Calculated properties

We ran AM05 on Ag2Cu2PF (P4mm) and found that its density of states within about 0.2 eV of the Fermi energy is 0.084 states/eV per atom.

We ran revTPSS on D0a NbNi3 (-1.2% biaxial strain in the (010) plane) and found that its density of states within about 0.2 eV of the Fermi energy is 0.659 states/eV per atom.

When a sheet of Hf2ZrTaSe8 (+0.5% uniaxial strain in its plane, at right angles to a shortest lattice vector) is calculated with DFT (PBEsol), the density of states within about 0.2 eV of the Fermi energy is 0.312 states/eV per atom, the strain energy is 0.222 meV/atom and the uniaxial stress (tension positive) is 0.352 N/m.

We ran DFT-LDA on Cd3NiO4 (I4mm) (on the lattice of Cd3PbO4) (remark: doubtful) and found that its density of states within about 0.2 eV of the Fermi energy is 0.503 states/eV per atom.

When iron diantimonide (Pnnm) (started as Pnnm) is calculated with DFT-LDA (remark: doubtful), the density of states within about 0.2 eV of the Fermi energy is 0.595 states/eV per atom.

When TaSi2CGe2 (Cm) is calculated with RPBE (remark: doubtful), the density of states within about 0.2 eV of the Fermi energy is 0.436 states/eV per atom.

When AuCuSnBi (P3m1) (-1% biaxial strain in the (11-20) plane) is calculated with DFT (PBE), the density of states within about 0.2 eV of the Fermi energy is 0.447 states/eV per atom, the average electron speed at the Fermi level is 7.903 10⁵ m/s, the strain energy is 1.368 meV/atom and the half-trace of the in-plane stress tensor (compression negative) is -0.922 GPa.

We ran DFT (PBEsol) on InBSb2 (P-4m2) (+1% biaxial strain in the (001) plane) (remark: doubtful) and found that its density of states within about 0.2 eV of the Fermi energy is 0.136 states/eV per atom.

When Mg2AgCd (Fm-3m) is calculated with r2SCAN meta-GGA, the density of states within about 0.2 eV of the Fermi energy is 0.254 states/eV per atom and the average electron speed at the Fermi level is 13.28 10⁵ m/s.

We ran vdW-DF-C09 on ScB3N4 (Imm2) (on the lattice of AlB3N4) and found that its density of states within about 0.2 eV of the Fermi energy is 0.128 states/eV per atom.

When Li2Ag (P6/mmm) (on the lattice of Li2Pt) is calculated with DFT (PBE), the density of states within about 0.2 eV of the Fermi energy is 0.331 states/eV per atom and the average electron speed at the Fermi level is 7.622 10⁵ m/s.

When ZrNb2 (I4/mmm) is calculated with DFT (PBE), the density of states within about 0.2 eV of the Fermi energy is 1.522 states/eV per atom.

We ran AM05 on TiNb2MoN4 (P-3m1) (-0.5% biaxial strain in the (0001) plane) and found that its density of states within about 0.2 eV of the Fermi energy is 0.394 states/eV per atom.

When SrCePdO4 (I4mm) (on the lattice of SrCeNiO4) is calculated with DFT (PBE) (remark: doubtful), the density of states within about 0.2 eV of the Fermi energy is 0.954 states/eV per atom.

When Th2PtAu3 (P-6m2) is calculated with DFT (PBEsol), the density of states within about 0.2 eV of the Fermi energy is 0.743 states/eV per atom.

We ran DFT (PBE) on MgCu3O4 (P-43m) (at 12 GPa) (remark: doubtful) and found that its density of states within about 0.2 eV of the Fermi energy is 0.841 states/eV per atom and its spin polarization ratio near the Fermi energy is -29.74 %.

We ran DFT (PBE) on YLaN2 (P4/mmm) (on the lattice of YLuN2) and found that its density of states within about 0.2 eV of the Fermi energy is 0.253 states/eV per atom and its average electron speed at the Fermi level is 4.219 10⁵ m/s.

We ran DFT (PBEsol) on La2IrAuSi2 (Imm2) (+1.5% uniaxial strain along [100]) and found that its density of states within about 0.2 eV of the Fermi energy is 0.654 states/eV per atom, its strain energy is 1.443 meV/atom and its uniaxial tensile stress (negative in compression) is 1.524 GPa.

When CoRh4Al5 (P4/m) (at 20 GPa) is calculated with PW91, the density of states within about 0.2 eV of the Fermi energy is 0.257 states/eV per atom.

We ran DFT (PBE) on Ca2Ag3Ga3 (Pm) (-3% biaxial strain in the (010) plane) and found that its density of states within about 0.2 eV of the Fermi energy is 0.466 states/eV per atom, its strain energy is 11.87 meV/atom and its half-trace of the in-plane stress tensor (compression negative) is -2.946 GPa.

We ran rev-vdW-DF2 on hexagonal dicobalt germanide (at 5 GPa) and found that its density of states within about 0.2 eV of the Fermi energy is 1.038 states/eV per atom.

We ran r²SCAN+rVV10 on SnMoS4 (P2/m) and found that its density of states within about 0.2 eV of the Fermi energy is 0.361 states/eV per atom.

When BaMgAsCl (P4/nmm) is calculated with DFT (PBEsol), the density of states within about 0.2 eV of the Fermi energy is 0.177 states/eV per atom.

When NbW (Pm-3m) is calculated with DFT (PBE), the density of states within about 0.2 eV of the Fermi energy is 0.622 states/eV per atom and the average electron speed at the Fermi level is 7.758 10⁵ m/s.